Simulation summary

| formula | space group | system | theory | remark | result |
|---|---|---|---|---|---|
| Ru hopping along the coincidence-site interface of Rh(111) with Si-terminated cubic 3C-SiC(111) | - | surface cell ratio 4:3, misorientation 30°, ε1 = 0.7% and ε2 = 0.7% in SiC | r²SCAN | this method missed its lab check; an idealized interface | activation energy including any defect formation (along [-101]) 3.48 eV; activation energy including any defect formation (along [1-21]) 3.48 eV |
| tetragonal BaTiO₃ | - | substitutional silver impurity at the barium site | HSE | the perfect host is probably unstable at 0 K | highest stable charge 1 e; lowest stable charge -1 e |
| cubic GaAs | - | interstitial chlorine atom, defect charge +1, concentration 1e20 cm⁻³, carrier-phonon scattering not included | r2SCAN + T-matrix and Boltzmann transport | this method missed its lab check on dopants that give free carriers; the defect's scattering is probably a little low; rough, as an atom is too loosely held to be harmonic | reduction of the lattice thermal conductivity at 300 K 47 %; added thermal resistivity at 300 K 21 m K/kW |
| MoF₅ + SH dissociation channel of the isolated MoF₅(SH) molecule | - | - | CCSD(T)//ωB97X-D3(BJ) | not checked against measurements; some of this molecule's thresholds have a large triples correction | bond dissociation energy at 0 K 1.32 eV |
| CuAl2 | I4/mcm | randomly placed Ta atoms on Al sites, 6.2 per 100 lattice sites, or 9% of the Al sites | GGA-PBEsol | - | density 5.58 g/cm³; volume change from the perfect crystal with as many sites (uncertain by 0.5 points or more) 0.1 % |
| O interstitial in low-density amorphous InGaZnO₄ (4.75 g/cm³) | - | at a site where it rests at charge 0 as a peroxide ion, with O bonded to Ga at 1.90 Å, In at 2.28 Å, and O bonded to Zn at 2.15 Å, In at 2.25 Å, In at 2.26 Å, Fermi level at the conduction band minimum, against ½O2 | HSE | a learned potential made the glass; not checked against measurements, and a related check on crystals missed; one site in one model; includes a lasting rearrangement of the glass | formation energy (charge -2) -1.77 eV |
| cleavage of the Si–Si bond in the Si cluster model Si(SiH₃)(OH)₂-SiH₃ by aqueous HF₂⁻ | - | associative pathway, 2 additional explicit waters, etchant concentration 1 mol/L | r2SCAN-D4/SMD//B3LYP-D4 | this method missed its lab check; in ωB97M-V/SMD it lies below a neighboring minimum, so is no barrier from that side | Gibbs energy of the third transition state relative to the separated reactants (3 H transfers, 25 °C) 18.5 kJ/mol |
| hexagonal NbN | #187 | Cᵢ diffusion, in its equilibrium configuration C kicks out a host N atom and occupies its site | PBEsol on rescaled r2SCAN geometries | not checked against measurements | migration barrier for diffusion in three dimensions (without zero-point energy) 3.01 eV; migration barrier for diffusion in three dimensions (with zero-point energy from r2SCAN) 2.96 eV |
| cubic Sc₂O₃ | #206 | substitutional zirconium impurity at the scandium site, Sc site surrounded by 6 O atoms averaging 2.12 Å away, m_tot(q = 0) = 1 μB, m_tot(q = -1) = 0 μB | HISS | one charge is never the lowest (negative U) | mass-weighted displacement ΔQ between the charge states (0/-1) 2.01 amu^½ Å; largest displacement of an atom between the charge states (0/-1) 0.13 Å |
| α-Ga₂O₃ | #167 | interstitial fluorine atom, defect charge -1, concentration 1e20 cm⁻³, carrier-phonon scattering not included | PBEsol (partly with r2SCAN force constants) + T-matrix and Boltzmann transport | the same calculation in r2SCAN missed its lab check on dopants that give free carriers; the defect's scattering is probably a little low | mean phonon-defect scattering rate from the force-constant change alone (1.5 THz) 0.69 ns⁻¹; mean phonon-defect scattering rate from the force-constant change alone (2 THz) 2.1 ns⁻¹; mean phonon-defect scattering rate from the force-constant change alone (3 THz) 14 ns⁻¹; mean phonon-defect scattering rate from the force-constant change alone (4 THz) 52 ns⁻¹; mean phonon-defect scattering rate from the force-constant change alone (6 THz) 64 ns⁻¹; mean phonon-defect scattering rate from the force-constant change alone (8 THz) 110 ns⁻¹ |
| Ge | #227 | ordered alloy formed by replacing 1 out of every 16 Ge atoms with In, neutral Ge₁₅In supercell, space group F4̄3m, (111)[112̄] shear, all other stress components relaxed | r²SCAN | - | distance between the Ge-Ge neighbours that the load stretches most (at 35% shear strain) 2.553 Å |
| Zn-doped AlAs (F-43m, 6.25% of Al sites substituted, 1.4×10²¹ cm⁻³) | - | neutral dopants arranged periodically, fixed undoped r2SCAN cell, without spin-orbit interaction | LAK on r2SCAN geometries | not checked against measurements | Fermi level below the valence band edge 0.200 eV; Fermi level below the conduction band edge 2.298 eV |